DFT results

Compound, Space group, System, Functional, Result
orthorhombic Bi₃InSe₆, Cmc2₁, -, r2SCAN+rVV10, "electrons per atom (filled shells, Se 4p) 4.6; band centre from the valence band top (filled shells, Se 4p) -1.93 eV"
trigonal Ca₂Pd₃AuIn₂, P3m1, -, r2SCAN meta-GGA, energy of formation -0.7 eV per atom
CrFe2CoP2, Pmc21, -, HSE06 hybrid DFT, calculated band gap 0.4 eV
monoclinic Tl₂RhF₅, C2/c, -, r2SCAN shifted to the HSE06 gap, refractive index at 589 nm (perpendicular to the bc plane) 1.90; refractive index at 589 nm (along b) 1.93; refractive index at 589 nm (along c) 2.03
trigonal LiURuO₆, P-31c, -, r2SCAN meta-GGA, mean Bader charge (Li) 0.91 e; mean Bader charge (U) 3.05 e; mean Bader charge (Ru) 2.19 e; mean Bader charge (O) -1.02 e
monoclinic BaIn₂F₈, C2/m, -, r2SCAN meta-GGA, bulk modulus 106 GPa
hexagonal Y₃Ir₂AuZn₃, P-62m, iridium-193 Mössbauer spectra, r2SCAN meta-GGA, isomer shift against Ir metal (Ir) 1.91 mm/s
trigonal SrNbTeO₆, P-31c, -, HSE06 hybrid DFT, calculated band gap 0.0 eV
monoclinic YScGeO₅, C2/c, -, r2SCAN meta-GGA, electron density of states mass 0.48 m_e; effective density of conduction states at 300 K 8.5e+18 per cm³; distance to the next conduction band 0.51 eV; hole mass 1.8 m_e; hole density of states mass 2.1 m_e; effective density of valence states at 300 K 7.6e+19 per cm³
orthorhombic C₆H₂Cl₄InN₂S₄, Cmcm, -, r2SCAN+rVV10 shifted to the HSE06 gap, calculated onset above band gap 0.06 eV; onset of direct absorption at 10 per μm 0.93 eV; direct absorption at 589 nm 0.42 per μm; efficiency of an ideal solar cell 0.5 μm thick by direct absorption 21.9 %
CuAlF6, R-3, -, r2SCAN meta-GGA, electron density of states mass 17 m_e; effective density of conduction states at 300 K 1.7e+21 per cm³; distance to the next conduction band of its spin 0.00 eV; hole mass 7.7 m_e; hole density of states mass 16 m_e; effective density of valence states at 300 K 1.6e+21 per cm³
monoclinic Hf₂Mn₂Si₂C, C2/m, -, r2SCAN meta-GGA, "electrons per atom (filled shells, C 2p) 3.3; band centre from the Fermi level (filled shells, C 2p) -4.36 eV"
trigonal AcGeBO₅, P3₁21, -, r2SCAN meta-GGA, mean Bader charge (Ac) 2.41 e; mean Bader charge (Ge) 2.45 e; mean Bader charge (B) 2.44 e; mean Bader charge (O) -1.46 e
tetragonal SrLaY₂Co, P4/mmm, -, r2SCAN meta-GGA, mean Bader basin volume (Sr) 27.1 Å³; mean Bader basin volume (La) 34.0 Å³; mean Bader basin volume (Y) 33.3 Å³; mean Bader basin volume (Co) 39.4 Å³
CaTiN2, Pmmn, -, r2SCAN shifted to the HSE06 gap, calculated onset above band gap 0.04 eV; onset of direct absorption at 10 per μm 3.37 eV; direct absorption at 589 nm 8.4 per μm; efficiency of an ideal solar cell 0.5 μm thick by direct absorption 24.9 %
monoclinic Na₃UPu₂S₆, C2/m, -, r2SCAN meta-GGA, net moment 1.1 μB per atom